Simulation summary

When As₂In₃P (No. 36) is calculated with PET-MAD-S 1.6 (machine-learned potential), the average volume per atom is 27.5 Å³/atom.

We ran RPBE on Fe (Fm-3m) (remark: doubtful) and found that its bulk modulus K is 265 GPa. When Fe (Im-3m) is measured, the bulk modulus is 169.8 GPa (293 K, soft).

When Ti2SiPb (P-6m2) (on the lattice of Ti2SiGe) is calculated with PBEsol, the average nearest-neighbour interatomic distance is 2.510 angstrom and the mean distance between the lead site and the 6 closest atoms is 2.728 angstrom.

We ran PBE on Fe₂Rh₂In₂Pb₃ intermetallic (No. 69) and found that its net spin moment is 0.00 μ_B/atom.

When α-cristobalite GeO2 (P41212) (-0.8% biaxial strain in the (001) plane) is calculated with PET-MAD-S 1.6 (machine-learned potential), the E_strained − E_unstrained is 0.254 meV atom⁻¹ and the average in-plane normal stress (+ tensile, − compressive) is -0.348 GPa.

We ran PET-OMat-S+D3(BJ) (machine-learned potential) on Al₄S₃Se (No. 164) (P3̄m1-ordered, unlike-pair fraction 0%) and found that its average volume per atom is 22.2 Å³/atom.

We ran r2SCAN on Cu2FeF5 (C2/c) and found that its highest spin moment of any atom is 3.810 μ_B.

We ran PET-MAD-S 1.6 (machine-learned potential) on BP₂Sb (No. 156) and found that its elastic stiffness constant C11 is 174.6 GPa, its elastic stiffness constant C12 is 71.96 GPa, its elastic stiffness constant C13 is 6.81 GPa, its elastic stiffness constant C33 is 57.92 GPa and its elastic stiffness constant C44 is -3.82 GPa.

We ran HSE06 on Li2TiWO6 (R3) and found that its computed lowest direct bandgap is 4.249 eV.

When Hf₂Se₄Te₂Zr (No. 12) ((100) in-plane biaxial strain of +3.6%, no out-of-plane cell relaxation) is calculated with PBEsol, the density of states within about 0.2 eV of the Fermi energy is 0.120 states/eV per atom.

We ran r2SCAN on cesium thallium iron fluoride (CsTl₂FeF₆) (No. 225) and found that its net spin moment is 0.50 μ_B/atom.

When hafnium zirconium sulfide (Hf₂ZrS₆) (No. 148) (+1% equibiaxial strain in (0001)) is calculated with vdW-DF-cx, the E_strained − E_unstrained is 2.307 meV atom⁻¹ and the average in-plane normal stress (+ tensile, − compressive) is 1.678 GPa.